- a-HfO2 slab with 6.7 surface OH per nm², reaction [C4H9S]* + HfCp(NMe2)3 → NMe2* + [C4H9S]Hf(C5H5)(NMe2)2 (HfCp(NMe2)3 = (cyclopentadienyl)tris(dimethylamido)hafnium) at a full inhibitor layer of butanethiol (bound by BuSH + OH* → C4H9S* + H2O; 3.3 per nm²), 10 Pa gas pressure, 1.19 nm² cell: transition-state theory on HSE06-D3(BJ)//r2SCAN+rVV10 (remark: not checked against measurements; from a constrained structure, not a true saddle; one patch of a glass that a learned potential made; with estimated vibrations) base-10 logarithm of the per-site net rate in s⁻¹ at 150 °C, assuming no competing reactions -11.3, base-10 logarithm of the per-site net rate in s⁻¹ at 250 °C, assuming no competing reactions -9.8, base-10 logarithm of the per-site net rate in s⁻¹ at 350 °C, assuming no competing reactions -8.8
- amorphous In2O3, O atom (bonded to 4 In at 2.12 to 2.22 Å) (the higher in coupling of 2 such), defect-free, quenched sample 3: r²SCAN (remark: such values missed their lab check; a learned potential made the glass) ¹⁷O quadrupole coupling C_Q (eQV_zz/h) 2.01 MHz, quadrupolar asymmetry parameter ηQ 0.69
- F/NH-terminated amorphous Si3N4 (4.3 F nm⁻², 4.3 NH nm⁻²), reaction SiMe3(NMe2) → SiMe3* + NMe2* (opening one of the surface's Si-N bonds; SiMe3(NMe2) = (dimethylamino)trimethylsilane), 10 Pa gas pressure, 1.16 nm² cell: transition-state theory on r2SCAN+rVV10 (remark: this method missed its lab check on sticking probabilities; its edge-sharing tetrahedra may be unusually reactive; one patch of a glass that a learned potential made; the saddle covers only part of the step; the slab has a lower form; with estimated vibrations) Arrhenius activation energy of the reaction from the adsorbed state at 250 °C 1.03 eV, log10 of the frequency factor for reaction of the adsorbed molecule in s⁻¹ at 250 °C 10.6, log10 of the surface reaction rate constant relative to the adsorbed state, k in s⁻¹, T = 250 °C 0.6, log10 of the rate constant of the reverse reaction in s⁻¹ at 250 °C 2.8, log10 of the forward rate per site in s⁻¹ at 250 °C, ignoring the reverse reaction -6.9
- gas-phase dissociation Et2S2 → CH3CH2SSCH2CH2 + H, parent molecule: diethyl disulfide: PBE0-D3(BJ)//ωB97X-D3(BJ) (remark: not checked against measurements) bond dissociation energy at 0 K 4.10 eV
- the reaction Ir(CH2CHCH2)* → Ir* + CH2CHCH2* on Ir(111): r2SCAN+rVV10//rev-vdW-DF2 (remark: the same calculation in rev-vdW-DF2 missed its lab check) activation energy (Ea) relative to the adsorbed reactant state 1.11 eV
- an adlayer of Cp on Pt(111), 1.29 nm² cell: RPBE//rev-vdW-DF2 (remark: not checked against measurements; at best metastable in rev-vdW-DF2; a forced packing, past saturation) E_form per adsorbate (mean, 3.9 nm⁻², reference states CH4(g), H2(g)) 7.22 eV
- a Si vacancy near the interface of nitrided SiO2 on 4H-SiC(11-20), 2.2 Å into the 4H-SiC from interface 1: TASK (remark: one site in one model; shallow levels aren't counted; a nearby site is lower; a lower state of another sort isn't counted; the defect moves or rebonds away from this site; includes a wider rearrangement of the stack; a broken-symmetry spin state) equilibrium defect charge at EF − EV = 0, referenced to the 4H-SiC valence band 2 e, most stable charge state when EF lies at the CBM of 4H-SiC -3 e
- isolated neutral Ru–Ag atom pair, spin-polarized (unrestricted), lowest state found: scalar-relativistic r2SCAN difference between the numbers of majority- and minority-spin electrons at 1.6 Å 3, difference between the numbers of majority- and minority-spin electrons at 1.8 Å 3, difference between the numbers of majority- and minority-spin electrons at 2 Å 3, difference between the numbers of majority- and minority-spin electrons at 2.2 Å 3, difference between the numbers of majority- and minority-spin electrons at 2.4 Å 3
- monoclinic indium gallium zinc oxide (space group P2/m), complex formed by lithium substituting for zinc and tin substituting for gallium, cation-ordered phase, lowest-total-energy configuration at each defect charge: HSE (remark: not checked against measurements) change in defect formation energy at -1.5% volumetric strain under hydrostatic deformation, charge state 0 81 meV, change in defect formation energy at +1.5% volumetric strain under hydrostatic deformation, charge state 0 -86 meV, ΔE_form (-2% biaxial strain, (001) plane, q = 0) 102 meV, ΔE_form (+2% biaxial strain, (001) plane, q = 0) -84 meV, strain-induced shift in formation energy for charge state q = 0, uniaxial stress along [100], ε = -1% 17 meV, strain-induced shift in formation energy for charge state q = 0, uniaxial stress along [100], ε = +1% -18 meV
- electron-induced cleavage of a free Fe(C2H4)(CO)3 molecule into neutral Fe(CO)3, the C2H4⁺ fragment ion and 2 outgoing electrons: ωB97M-V//ωB97X-D3(BJ) (remark: not checked against measurements; a ground state's spin is unsure) 0 K thermochemical threshold energy 11.35 eV
- gas-phase ion-pair formation e⁻ + tBuOH → CH3C(CH2)(CH3)OH⁺ (rearranged) + H⁻ + e⁻, parent molecule: tert-butanol: ωB97M-V//ωB97X-D3(BJ) (remark: not checked against measurements) 0 K thermochemical threshold energy 9.33 eV
- SiOCH, modeled as methylated amorphous SiO2 with 2.8 Si-CH3 and 1.4 OH per nm², full inhibitor layer of (dimethylamino)trimethylsilane (bound by SiMe3(NMe2) + H* → SiC3H9* + C2H7N), supercell area 1.45 nm², surface density 0.7 molecules per nm²: r2SCAN+rVV10 (remark: another form might fill its gaps; one patch of a glass that a learned potential made; the slab may have a lower form) average silicon–oxygen distance for the bonds that attach the adsorbate to the surface 1.65 Å, mean net Bader charge of the largest adsorbed fragment per molecule 0.87 e, Δμ per cell vs. the uninhibited surface (positive for positive end outward) 0.13 e Å
- amorphous In-Ga-Zn oxide (In:Ga:Zn = 2:2:1), Ga atom (bonded to 4 O at 1.81 to 1.91 Å) (the lower in coupling of 2 such), defect-free, quenched sample 8: LAK on r2SCAN geometries (remark: such values missed their lab check; a learned potential made the glass) C_Q (e²qQ/h) of ⁷¹Ga -22.9 MHz
- the reaction Al(CH3CH(CH2)CH3)2Cl* → Al(CH3CH(CH2)CH3)2* + Cl* on Al-terminated RuAl(100): rev-vdW-DF2 (remark: this method puts whole depositions too far uphill) ΔEr (each adsorbed species calculated separately) 0.48 eV
- the reaction CNH2* → CNH* + H* on N-terminated ε-TaN(10-11): RPBE//rev-vdW-DF2 activation energy (Ea) relative to the adsorbed reactant state 1.20 eV
- WO3 (space group P21/c), interstitial F, in the growth that favours it most, with chemical potentials relative to the elements of -2.48 eV for F: r2SCAN with HSE06 band edges (remark: a lower state may be missing; not checked against measurements) defect formation energy of the +2 charge state for EF at the valence band edge -1.00 eV, defect formation energy of the +1 charge state for EF at the valence band edge 0.61 eV, defect formation energy of the 0 charge state for EF at the valence band edge 2.92 eV, defect formation energy of the -1 charge state for EF at the valence band edge 4.06 eV, midgap formation energy 2.11 eV